DFT (r2SCAN) predicts that monoclinic CuAgCdSiSe2Te2 in #5 has an atomic volume of 26.8 Å³ per atom.

rev-vdW-DF2 predicts that rhombohedral platinum monocarbide in #166 (on the lattice of PtB) has a N(E) within ~0.2 eV of EF of 0.446 states/eV per atom and an avg. Fermi velocity vF of 4.894 10⁵ m/s.

DFT (r2SCAN) gives tetragonal PtCo3Al4 in #123 an atomic volume of 12.0 Å³ per atom.

DFT (r2SCAN) gives MnCoGe in P63/mmc (-2.25% uniaxial strain along [11-20]) a net spin moment of 1.44 μB/atom. Measurements on unstrained MnCoGe (Ni2In type, P63/mmc) find a saturation moment per atom of 0.92 μB.

DFT (r2SCAN) gives marcasite rhodium dinitride a N(E) within ~0.4 eV of EF of 0.460 states/eV per atom.

OFR2 predicts that TaW6Al in P4/mmm has a N(E) within ~0.2 eV of EF of 0.741 states/eV per atom.

DFT (PBEsol) predicts that orthorhombic ruthenium diboride in #59 has a ΔEf of -0.31 eV atom⁻¹.

DFT (r2SCAN) predicts that trigonal Sn4HfS4Se6 in #156 (on the lattice of Sn4GeS4Se6) has a calculated minimum direct energy gap of 1.393 eV.